According to r²SCAN, the (11-20) face of CoNi<sub>2</sub>Cu<sub>5</sub> [R3m, #160] (d<sub>slab</sub> = 5.0 Å) has a work function of 4.36 eV.